Calculated properties

When a neutral Mn-on-Mg antisite (next to 12 Mg) in Mg14MnGa in P-6m2 (48-atom cell, from the pure elements) is calculated with MACE-MPA-0 (machine-learned potential), the defect formation energy is 0.46 eV.

When V_Sb^{0} (site 3 of 7) in ordered In0.125Ga0.875P0.125Sb0.875 in #8 (32-atom supercell, referenced to the pure elements) is calculated with r2SCAN+SOC (remark: doubtful: it includes the strain energy of another functional's geometry), the defect formation energy is 2.95 eV.

We ran HSE06 on V_Al^{0} in Zr3RhCu2Al3 in #157 (27-atom supercell, referenced to the pure elements) (remark: doubtful: it includes the strain energy of another functional's geometry) and found that its defect formation energy is 3.06 eV.

We ran r2SCAN+D4+SOC on S_Se^{0} (site 2 of 5) in In4Ga2Se5S in #156 (36-atom supercell, referenced to the pure elements) and found that its defect formation energy is -0.24 eV.